Calculated properties

Compound, Case, Theory, Magnetisation integrated within the C's atomic spheres at t = 37.7 fs [μB], Magnetisation integrated within the C's atomic spheres at t = 45.92 fs [μB], Magnetisation integrated within the C's atomic spheres at t = 58.26 fs [μB], Magnetisation integrated within the C's atomic spheres at t = 72.76 fs [μB]
bare 4H-SiC(11-20), "recoil ejection of C from the surface, kick along the outward normal to the C atom, which has 4 C-Si bonds to the surface and lies 1.56 Å below the highest atom, 1.07 nm² cell at 0 K, one trajectory after a recoil of 17.77 eV", r2SCAN molecular dynamics, 0.76, 0.87, 0.96, 1.03